formula; symmetry; functional; result
tetragonal Ta4N5; I4/m, no. 87; r2SCAN; "ε″ (interband, 3 eV) 6.8; ε″ (interband, 5 eV) 6.0"
monoclinic Ca2Cu2Sn3; C2/m, no. 12; r2SCAN; "ε″ (interband, 0.5 eV) 77; ε″ (interband, 0.75 eV) 41; ε″ (interband, 1 eV) 34; ε″ (interband, 1.25 eV) 25; ε″ (interband, 1.5 eV) 25; ε″ (interband, 2 eV) 16"
orthorhombic MgNi6Ga5; Cmmm, no. 65; r2SCAN; "ε″ (interband, 3 eV) 7.9; ε″ (interband, 5 eV) 10"
trigonal Li2Mg6Pd; P-3m1, no. 164; r2SCAN; "ε″ (interband, 3 eV) 6.3; ε″ (interband, 5 eV) 1.6"
V6W5Ru; Immm; r2SCAN; "ε″ (interband, 0.5 eV) 72; ε″ (interband, 0.75 eV) 41; ε″ (interband, 1 eV) 39; ε″ (interband, 1.25 eV) 35; ε″ (interband, 1.5 eV) 31; ε″ (interband, 2 eV) 27"
YScPdAg; P4mm; r2SCAN; "ε″ (interband, 0.5 eV) 43; ε″ (interband, 0.75 eV) 20; ε″ (interband, 1 eV) 13; ε″ (interband, 1.25 eV) 10; ε″ (interband, 1.5 eV) 7.8; ε″ (interband, 2 eV) 7.7"
Au5AlBi; P4/mmm; r2SCAN; "ε″ (interband, 3 eV) 8.2; ε″ (interband, 5 eV) 5.5"
monoclinic Ca2Mg3Zn4; C2/m, no. 12; r2SCAN; "ε″ (interband, 3 eV) 6.4; ε″ (interband, 5 eV) 2.7"
tetragonal Ga3Sn; I4/mmm, no. 139; r2SCAN; "ε″ (interband, 0.5 eV) 74; ε″ (interband, 0.75 eV) 34; ε″ (interband, 1 eV) 39; ε″ (interband, 1.25 eV) 49; ε″ (interband, 1.5 eV) 48; ε″ (interband, 2 eV) 29"
orthorhombic SrScIn2; Pmma, no. 51; r2SCAN; "ε″ (interband, 3 eV) 11; ε″ (interband, 5 eV) 6.8"
tetragonal Sr2AgAu4Si3; P-4m2, no. 115; r2SCAN; "ε″ (interband, 3 eV) 8.5; ε″ (interband, 5 eV) 5.7"
orthorhombic BaSrAuGe3; Fmmm, no. 69; r2SCAN; "ε″ (interband, 0.5 eV) 19; ε″ (interband, 0.75 eV) 30; ε″ (interband, 1 eV) 22; ε″ (interband, 1.25 eV) 15; ε″ (interband, 1.5 eV) 13; ε″ (interband, 2 eV) 20"
cubic Rh7Ge; Fm-3m, no. 225; r2SCAN; "ε″ (interband, 0.5 eV) 174; ε″ (interband, 0.75 eV) 91; ε″ (interband, 1 eV) 67; ε″ (interband, 1.25 eV) 50; ε″ (interband, 1.5 eV) 43; ε″ (interband, 2 eV) 28"
hexagonal Sc3PdIn3Ge2; P-62m, no. 189; r2SCAN; "ε″ (interband, 3 eV) 18; ε″ (interband, 5 eV) 8.4"
monoclinic Pd8Ga2P; C2/m, no. 12; r2SCAN; "ε″ (interband, 3 eV) 12; ε″ (interband, 5 eV) 6.3"
cubic Mg3GaN; Pm-3m, no. 221; r2SCAN; "ε″ (interband, 3 eV) 5.6; ε″ (interband, 5 eV) 7.0"
Ba2GaSnN; P21/m; r2SCAN+rVV10; "ε″ (interband, 3 eV) 7.1; ε″ (interband, 5 eV) 6.4"
monoclinic V2Ru5Ir; Cm, no. 8; r2SCAN; "ε″ (interband, 3 eV) 34; ε″ (interband, 5 eV) 9.9"
tetragonal Sc5Ni4Rh; P4/mmm, no. 123; r2SCAN; "ε″ (interband, 0.5 eV) 41; ε″ (interband, 0.75 eV) 32; ε″ (interband, 1 eV) 18; ε″ (interband, 1.25 eV) 11; ε″ (interband, 1.5 eV) 9.0; ε″ (interband, 2 eV) 6.8"
tetragonal CaLa2GaO; P4/mmm, no. 123; r2SCAN; "ε″ (interband, 3 eV) 8.0; ε″ (interband, 5 eV) 7.7"
hexagonal BaMg5; P6/mmm, no. 191; r2SCAN; "ε″ (interband, 3 eV) 6.0; ε″ (interband, 5 eV) 1.3"
cubic TiPdPtIn; F-43m, no. 216; r2SCAN; "ε″ (interband, 3 eV) 12; ε″ (interband, 5 eV) 8.1"
tetragonal Fe3Co4Ga; P4/mmm, no. 123; r2SCAN; "ε″ (interband, 0.5 eV) 29; ε″ (interband, 0.75 eV) 15; ε″ (interband, 1 eV) 13; ε″ (interband, 1.25 eV) 23; ε″ (interband, 1.5 eV) 26; ε″ (interband, 2 eV) 24"
monoclinic CaPdZn; C2/m, no. 12; r2SCAN; "ε″ (interband, 3 eV) 6.9; ε″ (interband, 5 eV) 3.8"
triclinic Ni2B (dinickel boride); P-1, no. 2; r2SCAN; "ε″ (interband, 3 eV) 13; ε″ (interband, 5 eV) 7.0"
monoclinic HfSbS; C2/m, no. 12; r2SCAN; "ε″ (interband, 3 eV) 8.9; ε″ (interband, 5 eV) 7.9"
orthorhombic NbPt5; Cmmm, no. 65; r2SCAN; "ε″ (interband, 3 eV) 24; ε″ (interband, 5 eV) 7.2"
monoclinic Cu8Au3; C2/m, no. 12; r2SCAN; "ε″ (interband, 3 eV) 7.4; ε″ (interband, 5 eV) 5.2"
orthorhombic Pd8In2P; Immm, no. 71; r2SCAN; "ε″ (interband, 3 eV) 10; ε″ (interband, 5 eV) 5.9"
rhombohedral Cu4Ga3; R-3, no. 148; r2SCAN; "ε″ (interband, 3 eV) 9.6; ε″ (interband, 5 eV) 7.5"
PdPt2Ga2; C2/m; r2SCAN; "ε″ (interband, 0.5 eV) 39; ε″ (interband, 0.75 eV) 36; ε″ (interband, 1 eV) 28; ε″ (interband, 1.25 eV) 22; ε″ (interband, 1.5 eV) 19; ε″ (interband, 2 eV) 15"
trigonal Cr2TaO6; P-31m, no. 162; r2SCAN+U; "ε″ (interband, 0.5 eV) 7.5; ε″ (interband, 0.75 eV) 6.3; ε″ (interband, 1 eV) 3.3; ε″ (interband, 1.25 eV) 0.91; ε″ (interband, 1.5 eV) 0.41; ε″ (interband, 2 eV) 1.3"